TaNiCo$_{4}$ (space group F$\bar{4}$3m) by TM → DOS near E$_{F}$ (about ±0.2 eV) 1.508 states/eV per atom, spin polarization near E$_{F}$ -63.95 %, highest spin moment of any atom 1.264 Bohr magnetons
B2 MnPd (space group Pm-3m), +1.2% biaxial strain in the (001) plane by TM (remark: not the ground state) → DOS near E$_{F}$ (about ±0.2 eV) 0.460 states/eV per atom, spin polarization near E$_{F}$ -44.91 %, highest spin moment of any atom 3.948 Bohr magnetons, average in-plane stress (tensile positive) -0.977 GPa; vs experiment: unstrained MnPd (P4/mmm): ordered moment = 4.4 μB (for Mn, neutron diffraction)
Nb$_{2}$MoPt (space group P4/mmm) by M06-SX → DOS near E$_{F}$ (about ±0.2 eV) 0.598 states/eV per atom, mean carrier speed at the Fermi energy 5.876 10⁵ m/s
Ba$_{4}$Au (space group Pm$\bar{3}$m) by DFT (PBEsol) → DOS near E$_{F}$ (about ±0.2 eV) 0.889 states/eV per atom, modulus of rigidity (Hill average) 8.71 GPa, Young's modulus (Voigt–Reuss–Hill average) 22.20 GPa, elastic stiffness constant C$_{11}$ 30.50 GPa, elastic stiffness constant C$_{12}$ 9.33 GPa, elastic stiffness constant C$_{44}$ 7.64 GPa